Computed values

[r2SCAN+rVV10] MoS2 monolayer with O on 2.9 S sites per nm², 1.40 nm² cell (remark: from a provisional projection): average Mo-S back-bond ICOHP before surface modification (bonds that stay intact, surface Mo that receives 1 added O) = -3.46 eV, average Mo-S back-bond ICOHP after surface modification (unbroken bonds, surface Mo with 1 added O) = -3.44 eV